DFT results

Task: estimate the HSE result for the neutral As vacancy in As3SSc8Te4 [R-3m, #166] (32-site supercell, all Δμ = 0 relative to the elemental phases) (remark: doubtful: it includes the strain energy of another functional's geometry).
Answer: formation energy 4.31 eV

Task: estimate the MS1 result for Ca6SnSiO2 [Fm-3m].
Answer: mean electron effective mass 0.07 electron masses